Q: What does PBEsol ΔSCF on r2SCAN+rVV10 geometries give for a surface Ir atom (bonded to 9 Ir, and to C and Co of the adsorbate; 0.3 Å above the adsorbate-free surface's top heavy atom; one of 2 alike) beside reacted dicobalt hexacarbonyl tert-butylacetylene (split into C10H9Co2O4 (on Ir), 2 × CO (on Ir) and H (on Ir)) on clean Ir(111) (areal coverage of 0.63 per square nanometer) (remark: its lab check passed, but had no case like this; other products may be lower)?
A: The Ir 4f7/2 binding energy (referenced to the Fermi level, calibrated to one measured line) is 60.99 eV and the XPS chemical shift of Ir 4f7/2 from the substrate component is 0.19 eV.